compound	system	functional	remark	quadrupole coupling C_Q of ¹¹⁵In [MHz]	field-gradient asymmetry η
amorphous InGaZnO4 (cooled at 3 K/ps)	In atom (bonded to 5 O; to 6 O without the defect; 2.47 Å from the defect) at an O vacancy holding two H (charge +2; as one H on metal and a hydroxyl; the missing O was bonded to 2 In, 1 Ga and 1 Zn; nearest metals Ga at 1.9 Å, Zn at 2.1 Å, In at 2.3 Å, In at 2.5 Å and Zn at 3.3 Å)	r2SCAN meta-GGA	such values missed their lab check, which had only other elements; a learned potential made the glass	-257	0.61